Crystal	Functional	Remark	Thermochemical threshold at 0 K [eV]
gas-phase dissociative ionization e⁻ + Y(vinyl)Cl2 → Y(vinyl)Cl⁺ + Cl + 2 e⁻	ωB97M-V//ωB97X-D3(BJ)	not checked against measurements	11.33